DFT results

[LAK on r2SCAN geometries] amorphous InGaZnO4 quenched at 270 K/ps, 24 Ga atoms, undefected host, quenched structure no. 8 (remark: such values missed their lab check; a learned potential made the glass): mean absolute C_Q(⁷¹Ga) (all sites) = 16.8 MHz, site-averaged magnitude of the ⁷¹Ga NMR quadrupolar coupling C_Q (17 sites with 4 O in the first coordination shell) = 16.7 MHz, site-averaged magnitude of the ⁷¹Ga NMR quadrupolar coupling C_Q (6 sites with 5 O in the first coordination shell) = 18.9 MHz
[r2SCAN with semicore states] amorphous In-Ga-Zn oxide (In:Ga:Zn = 2:1:2), 14 Ga atoms, defect-free, quenched sample 2 (remark: such values missed their lab check; a learned potential made the glass): mean absolute C_Q(⁷¹Ga) (all sites) = 18.7 MHz, site-averaged magnitude of the ⁷¹Ga NMR quadrupolar coupling C_Q (7 sites with 4 O in the first coordination shell) = 16.9 MHz, site-averaged magnitude of the ⁷¹Ga NMR quadrupolar coupling C_Q (7 sites with 5 O in the first coordination shell) = 20.5 MHz
[HSE06 on r2SCAN geometries] amorphous In-Ga mixed oxide with a molar In-to-Ga ratio of 1:1, 36 Ga atoms, undefected host, quenched structure no. 4 (remark: such values missed their lab check; a learned potential made the glass): mean absolute C_Q(⁷¹Ga) (all sites) = 15.9 MHz, site-averaged magnitude of the ⁷¹Ga NMR quadrupolar coupling C_Q (27 sites with 4 O in the first coordination shell) = 15.5 MHz, site-averaged magnitude of the ⁷¹Ga NMR quadrupolar coupling C_Q (8 sites with 5 O in the first coordination shell) = 17.0 MHz
[r2SCAN with semicore states] amorphous In-Ga mixed oxide with a molar In-to-Ga ratio of 3:1, 18 Ga atoms, undefected host, quenched structure no. 3 (remark: such values missed their lab check; a learned potential made the glass): mean absolute C_Q(⁷¹Ga) (all sites) = 18.4 MHz, site-averaged magnitude of the ⁷¹Ga NMR quadrupolar coupling C_Q (15 sites with 4 O in the first coordination shell) = 19.2 MHz, site-averaged magnitude of the ⁷¹Ga NMR quadrupolar coupling C_Q (3 sites with 5 O in the first coordination shell) = 14.8 MHz
[r2SCAN with semicore states] amorphous In-Ga-Zn-O (In:Ga:Zn = 1:3:6), 21 Ga atoms, undefected host, quenched structure no. 1 (remark: such values missed their lab check; a learned potential made the glass): mean absolute C_Q(⁷¹Ga) (all sites) = 20.7 MHz, site-averaged magnitude of the ⁷¹Ga NMR quadrupolar coupling C_Q (18 sites with 4 O in the first coordination shell) = 20.9 MHz, site-averaged magnitude of the ⁷¹Ga NMR quadrupolar coupling C_Q (3 sites with 5 O in the first coordination shell) = 19.0 MHz
[r²SCAN] amorphous In-Ga-Zn-O (In:Ga:Zn = 1:3:2), 36 Ga atoms, undefected host, quenched structure no. 3 (remark: such values missed their lab check; a learned potential made the glass): mean absolute C_Q(⁷¹Ga) (all sites) = 17.9 MHz, site-averaged magnitude of the ⁷¹Ga NMR quadrupolar coupling C_Q (22 sites with 4 O in the first coordination shell) = 18.8 MHz, site-averaged magnitude of the ⁷¹Ga NMR quadrupolar coupling C_Q (14 sites with 5 O in the first coordination shell) = 16.7 MHz
[r²SCAN] amorphous In-Ga-Zn oxide (In:Ga:Zn = 2:1:1), 18 Ga atoms, defect-free, quenched sample 5 (remark: such values missed their lab check; a learned potential made the glass): mean absolute C_Q(⁷¹Ga) (all sites) = 15.9 MHz, site-averaged magnitude of the ⁷¹Ga NMR quadrupolar coupling C_Q (17 sites with 4 O in the first coordination shell) = 16.3 MHz
[r²SCAN] amorphous In-Ga-Zn-O (In:Ga:Zn = 10:1:1), 6 Ga atoms, undefected host, quenched structure no. 1 (remark: such values missed their lab check; a learned potential made the glass): mean absolute C_Q(⁷¹Ga) (all sites) = 17.0 MHz, site-averaged magnitude of the ⁷¹Ga NMR quadrupolar coupling C_Q (5 sites with 4 O in the first coordination shell) = 16.0 MHz
[r²SCAN] amorphous In-Ga-Zn-O (In:Ga:Zn = 1:1:2), 18 Ga atoms, undefected host, quenched structure no. 3 (remark: such values missed their lab check; a learned potential made the glass): mean absolute C_Q(⁷¹Ga) (all sites) = 16.9 MHz, site-averaged magnitude of the ⁷¹Ga NMR quadrupolar coupling C_Q (13 sites with 4 O in the first coordination shell) = 15.2 MHz, site-averaged magnitude of the ⁷¹Ga NMR quadrupolar coupling C_Q (5 sites with 5 O in the first coordination shell) = 21.3 MHz
[HSE06 on r2SCAN geometries] amorphous In-Ga-Zn-O (In:Ga:Zn = 3:2:1), 24 Ga atoms, undefected host, quenched structure no. 1 (remark: such values missed their lab check; a learned potential made the glass): mean absolute C_Q(⁷¹Ga) (all sites) = 17.5 MHz, site-averaged magnitude of the ⁷¹Ga NMR quadrupolar coupling C_Q (16 sites with 4 O in the first coordination shell) = 18.9 MHz, site-averaged magnitude of the ⁷¹Ga NMR quadrupolar coupling C_Q (8 sites with 5 O in the first coordination shell) = 14.9 MHz
[r²SCAN] amorphous In-Ga mixed oxide with a molar In-to-Ga ratio of 1:2, 48 Ga atoms, undefected host, quenched structure no. 2 (remark: such values missed their lab check; a learned potential made the glass): mean absolute C_Q(⁷¹Ga) (all sites) = 16.8 MHz, site-averaged magnitude of the ⁷¹Ga NMR quadrupolar coupling C_Q (29 sites with 4 O in the first coordination shell) = 16.9 MHz, site-averaged magnitude of the ⁷¹Ga NMR quadrupolar coupling C_Q (14 sites with 5 O in the first coordination shell) = 14.5 MHz, site-averaged magnitude of the ⁷¹Ga NMR quadrupolar coupling C_Q (5 sites with 6 O in the first coordination shell) = 22.2 MHz
[r²SCAN] amorphous In-Ga-Zn-O (In:Ga:Zn = 3:1:2), 12 Ga atoms, undefected host, quenched structure no. 1 (remark: such values missed their lab check; a learned potential made the glass): mean absolute C_Q(⁷¹Ga) (all sites) = 15.3 MHz, site-averaged magnitude of the ⁷¹Ga NMR quadrupolar coupling C_Q (9 sites with 4 O in the first coordination shell) = 14.7 MHz, site-averaged magnitude of the ⁷¹Ga NMR quadrupolar coupling C_Q (3 sites with 5 O in the first coordination shell) = 17.0 MHz
[r²SCAN] amorphous Ga-Zn mixed oxide with a molar Ga-to-Zn ratio of 1:1, 36 Ga atoms, undefected host, quenched structure no. 2 (remark: such values missed their lab check; a learned potential made the glass): mean absolute C_Q(⁷¹Ga) (all sites) = 16.8 MHz, site-averaged magnitude of the ⁷¹Ga NMR quadrupolar coupling C_Q (27 sites with 4 O in the first coordination shell) = 16.0 MHz, site-averaged magnitude of the ⁷¹Ga NMR quadrupolar coupling C_Q (9 sites with 5 O in the first coordination shell) = 19.4 MHz
[LAK on r2SCAN geometries] amorphous In-Ga-Zn oxide (In:Ga:Zn = 2:2:1), 28 Ga atoms, defect-free, quenched sample 5 (remark: such values missed their lab check; a learned potential made the glass): mean absolute C_Q(⁷¹Ga) (all sites) = 15.8 MHz, site-averaged magnitude of the ⁷¹Ga NMR quadrupolar coupling C_Q (14 sites with 4 O in the first coordination shell) = 16.9 MHz, site-averaged magnitude of the ⁷¹Ga NMR quadrupolar coupling C_Q (12 sites with 5 O in the first coordination shell) = 13.5 MHz
[HSE06 on r2SCAN geometries] amorphous In-Ga-Zn-O (In:Ga:Zn = 5:1:6), 6 Ga atoms, undefected host, quenched structure no. 1 (remark: such values missed their lab check; a learned potential made the glass): mean absolute C_Q(⁷¹Ga) (all sites) = 19.4 MHz, site-averaged magnitude of the ⁷¹Ga NMR quadrupolar coupling C_Q (5 sites with 4 O in the first coordination shell) = 18.6 MHz
[LAK on r2SCAN geometries] amorphous In-Ga-Zn oxide (In:Ga:Zn = 1:1:4), 12 Ga atoms, defect-free, quenched sample 4 (remark: such values missed their lab check; a learned potential made the glass): mean absolute C_Q(⁷¹Ga) (all sites) = 15.6 MHz
[r2SCAN with semicore states] a-Ga2O3, 72 Ga atoms, undefected host, quenched structure no. 4 (remark: such values missed their lab check; a learned potential made the glass): mean absolute C_Q(⁷¹Ga) (all sites) = 17.4 MHz, site-averaged magnitude of the ⁷¹Ga NMR quadrupolar coupling C_Q (34 sites with 4 O in the first coordination shell) = 17.6 MHz, site-averaged magnitude of the ⁷¹Ga NMR quadrupolar coupling C_Q (33 sites with 5 O in the first coordination shell) = 17.5 MHz, site-averaged magnitude of the ⁷¹Ga NMR quadrupolar coupling C_Q (5 sites with 6 O in the first coordination shell) = 16.2 MHz